Simulation summary

rhombohedral potassium niobate (R3m, rhombohedral) ((0001)-plane biaxial strain: +1%) was studied in HSE06, where its calculated E_gap equals 3.62 eV.
Within r2SCAN, CdHg3Se3Te (R3m) is found to have a calculated E_gap of 0.00 eV.
CaHgAsCl (R-3m, rhombohedral) was studied in rVV10, where its calculated E_gap equals 0.00 eV.
Within r2SCAN+D3(BJ), YSF (yttrium fluorosulfide) (Pnma, orthorhombic) ((001)-plane biaxial strain: -1%) is found to have a calculated E_gap of 3.47 eV.
Within HSE06+D3(BJ), α-oxygen is found to have a calculated E_gap of 4.46 eV.
Sr4Zr3PbO12 (P-1) was studied in PBEsol, where its calculated E_gap equals 2.45 eV.
ZrNi4In (F-43m, cubic) was studied in PBEsol, where its calculated E_gap equals 0.00 eV.
Within HSE06, FeAu3 (Pmmn, orthorhombic) (at the lattice parameters of TaAu3) is found to have a calculated E_gap of 0.00 eV.
When unstrained HfSiO4 (amorphous) is measured, the band gap is 6.0 eV. Within HSE06, HfSiO4 (hafnium silicate) (I41/amd, tetragonal) (+1.5% [001] uniaxial strain, lateral dimensions fixed) is found to have a calculated E_gap of 7.15 eV.
Ca2Rh3Zn (R-3m) was studied in HSE06, where its calculated E_gap equals 0.00 eV.
Within PBEsol0, Cs2Al2N2S (C2/m, monoclinic) is found to have a calculated E_gap of 3.09 eV.
InAl3N3P (Pm) was studied in LAK, where its calculated E_gap equals 0.63 eV.